{"compound": "CuCr(PO4)2", "space_group": "P21/m", "method": "r2SCAN+U", "compression modulus [GPa]": 79}
{"compound": "ZrTi2O6", "space_group": "Cm, No. 8", "method": "r²SCAN", "effective mass of electrons [m_e]": 2.50}